| formula | space group | theory | result |
|---|---|---|---|
| lead hexafluorozirconate | Fm$\bar{3}$m | r2SCAN meta-GGA | Pb 6s electron count per atom (filled states) 1.9; occupied Pb 6s band center relative to the valence band maximum -3.80 eV; Pb 6p electron count per atom (filled states) 0.5; occupied Pb 6p band center relative to the valence band maximum -3.48 eV; Zr 4d electron count per atom (filled states) 1.5; occupied Zr 4d band center relative to the valence band maximum -3.41 eV |
| lutetium orthoaluminate | R$\bar{3}$c | r2SCAN meta-GGA | Lu 5d electron count per atom (filled states) 1.2; occupied Lu 5d band center relative to the valence band maximum -2.92 eV; Lu 4f electron count per atom (filled states) 14; occupied Lu 4f band center relative to the valence band maximum -2.24 eV; Al 3p electron count per atom (filled states) 0.7; occupied Al 3p band center relative to the valence band maximum -4.12 eV |
| AlMoV$_{3}$ | P$\bar{1}$ | r2SCAN meta-GGA | V 3d electron count per atom (filled states) 3.9; centroid of the occupied V 3d PDOS (E$_{F}$ = 0) -1.51 eV; Mo 4d electron count per atom (filled states) 5.4; centroid of the occupied Mo 4d PDOS (E$_{F}$ = 0) -2.46 eV; Al 3p electron count per atom (filled states) 2.4; centroid of the occupied Al 3p PDOS (E$_{F}$ = 0) -3.24 eV |
| ScBi$_{2}$K$_{3}$Se$_{6}$ | C2/m | r2SCAN+rVV10 | K 3p electron count per atom (filled states) 6.0; occupied K 3p band center relative to the valence band maximum -13.44 eV; Bi 6s electron count per atom (filled states) 2.0; occupied Bi 6s band center relative to the valence band maximum -9.85 eV; Bi 6p electron count per atom (filled states) 2.2; Sc 3d electron count per atom (filled states) 1.5 |
| Ti2RhPdGa2 | P-6m2 | r2SCAN meta-GGA | Ti 3d electron count per atom (filled states) 2.9; centroid of the occupied Ti 3d PDOS (E$_{F}$ = 0) -1.81 eV; Rh 4d electron count per atom (filled states) 8.3; centroid of the occupied Rh 4d PDOS (E$_{F}$ = 0) -3.06 eV; Pd 4d electron count per atom (filled states) 9.2; centroid of the occupied Pd 4d PDOS (E$_{F}$ = 0) -4.06 eV |
| InAuBa$_{2}$Te$_{5}$ | Cmc2$_{1}$ | r2SCAN+rVV10 | Ba 5p electron count per atom (filled states) 6.0; centroid of the occupied Ba 5p PDOS (E$_{F}$ = 0) -14.12 eV; Au 5d electron count per atom (filled states) 9.7; centroid of the occupied Au 5d PDOS (E$_{F}$ = 0) -4.62 eV; In 5s electron count per atom (filled states) 1.1; centroid of the occupied In 5s PDOS (E$_{F}$ = 0) -6.86 eV |
| Ga$_{4}$Ru$_{5}$Ta | P4/mmm | r2SCAN meta-GGA | Ta 5d electron count per atom (filled states) 3.7; centroid of the occupied Ta 5d PDOS (E$_{F}$ = 0) -3.66 eV; Ru 4d electron count per atom (filled states) 7.4; centroid of the occupied Ru 4d PDOS (E$_{F}$ = 0) -2.37 eV; Ga 4s electron count per atom (filled states) 1.0; centroid of the occupied Ga 4s PDOS (E$_{F}$ = 0) -7.50 eV |
| C$_{12}$H$_{12}$HgN$_{6}$O$_{8}$ | P$\bar{1}$ | r2SCAN+rVV10 | Hg 5d electron count per atom (filled states) 9.9; occupied Hg 5d band center relative to the valence band maximum -4.92 eV; C 2p electron count per atom (filled states) 2.7; occupied C 2p band center relative to the valence band maximum -5.18 eV; O 2p electron count per atom (filled states) 4.6; occupied O 2p band center relative to the valence band maximum -3.05 eV |
| CaTe$_{2}$O$_{5}$ | Pbcn | r2SCAN meta-GGA | Te 5s electron count per atom (filled states) 1.3; occupied Te 5s band center relative to the valence band maximum -8.09 eV; Te 5p electron count per atom (filled states) 1.9; occupied Te 5p band center relative to the valence band maximum -4.20 eV; O 2p electron count per atom (filled states) 5.1; occupied O 2p band center relative to the valence band maximum -2.55 eV |
| Zn$_{3}$PtBa$_{3}$ | C2/m | r2SCAN meta-GGA | Ba 5p electron count per atom (filled states) 6.0; centroid of the occupied Ba 5p PDOS (E$_{F}$ = 0) -14.21 eV; Pt 5d electron count per atom (filled states) 9.5; centroid of the occupied Pt 5d PDOS (E$_{F}$ = 0) -3.03 eV; Zn 3d electron count per atom (filled states) 10; centroid of the occupied Zn 3d PDOS (E$_{F}$ = 0) -7.37 eV |
| Rb$_{3}$IO$_{4}$ | Imm2 | r2SCAN meta-GGA | Rb 4p electron count per atom (filled states) 6.0; occupied Rb 4p band center relative to the valence band maximum -10.22 eV; I 5p electron count per atom (filled states) 2.3; occupied I 5p band center relative to the valence band maximum -5.38 eV; O 2p electron count per atom (filled states) 5.1; occupied O 2p band center relative to the valence band maximum -2.14 eV |
| Tl$_{3}$TcSc$_{4}$ | P4/mmm | r2SCAN meta-GGA | Sc 3d electron count per atom (filled states) 1.8; centroid of the occupied Sc 3d PDOS (E$_{F}$ = 0) -1.46 eV; Tc 4d electron count per atom (filled states) 6.4; centroid of the occupied Tc 4d PDOS (E$_{F}$ = 0) -1.38 eV; Tl 6s electron count per atom (filled states) 1.4; centroid of the occupied Tl 6s PDOS (E$_{F}$ = 0) -7.07 eV |